With GGA-PBEsol, we obtain for scandium gallium oxide (ScGaO3) [P63/mmc] (biaxially strained by +2% in the (0001) plane, cell otherwise fixed) an orientationally averaged effective hole mass (harmonic average) of 1.068 m_0 and an average in-plane stress (σ_xx + σ_yy)/2 (tensile > 0) of 8.192 GPa.
Calculations on sodium thallium oxide (NaTlO) [P63mc] (+0.5% (0001) biaxial strain) with r²SCAN yield an orientationally averaged effective hole mass (harmonic average) of 1.706 m_0, a ΔE vs. the undeformed cell of 0.221 meV atom⁻¹ and an average in-plane stress (σ_xx + σ_yy)/2 (tensile > 0) of 0.484 GPa.
With LDA, we obtain for Hf5SiN8 [I-4] an orientationally averaged effective hole mass (harmonic average) of 1.446 m_0.
Calculations on scandium gallium aluminum oxide (Sc2GaAlO6) [R3] (pressure: 5 GPa) with GGA-PBEsol (remark: doubtful) yield an orientationally averaged effective hole mass (harmonic average) of 1.091 m_0.